Simulation summary

a shorted capacitor of tetragonal (P4mm) BaTiO3 (001) between RuO2-ended SrRuO3(001) electrodes, 17 cation planes thick, ending in BaO, cubic perovskite SrRuO3 strained to fit the film, abrupt single-domain model, with Sr in place of all the outermost cations at its top interface, polarized toward the top interface, at the interface that the polarization points away from by r2SCAN+rVV10 (remark: not checked against measurements) → areal density of Ba(film)–Ru(electrode) contacts 25.4 per nm², d_min(Ba_film–Ru_electrode) 3.45 Å, average contact length d_avg from barium in the film to ruthenium in the electrode 3.45 Å, areal density of Ba(film)–Sr(electrode) contacts 6.4 per nm², d_min(Ba_film–Sr_electrode) 3.97 Å, average contact length d_avg from barium in the film to strontium in the electrode 3.97 Å